Simulation summary

crystal & case & functional & remark & vacuum level at the polarization's positive face minus that at its negative face [eV] \\
\hline
vacuum-separated Hf$_{0.5}$Zr$_{0.5}$O$_2$ (001) slab containing 6 cation planes and constructed from the non-centrosymmetric orthorhombic structure (space group Pca2_1) & polar c axis, alternating Hf and Zr planes, 2 H$_2$O adsorbed on each surface per 26 Å² cell, surfaces labeled by the as-cut polarization & LDA on r2SCAN+rVV10 geometries & not checked against measurements; the film left that phase as it relaxed, and what it became depends on the search; sensitive to the arrangement of H & -0.44 \\